clean Cu(111) surface, reaction [C6H5S]* + Ru(EtCp)2 → EtCp* + [C6H5S]Ru(EtCp) (Ru(EtCp)2 = bis(ethylcyclopentadienyl)ruthenium) at a full inhibitor layer of benzenethiol (bound by PhSH → C6H5S* + ½ H2; 5.4 per nm²), at a gas pressure of 10 Pa, in a 1.48 nm² simulation cell; transition-state theory on r2SCAN+rVV10 (remark: not checked against measurements; a surface atom is drawn up, over an unknown barrier; an inhibitor lifts off the surface, over an unknown barrier; an unconfirmed saddle; with estimated vibrations); log10 of the net rate per site in s⁻¹, ignoring competing reactions (150 °C): -47.7; log10 of the net rate per site in s⁻¹, ignoring competing reactions (250 °C): -38.0; log10 of the net rate per site in s⁻¹, ignoring competing reactions (350 °C): -31.4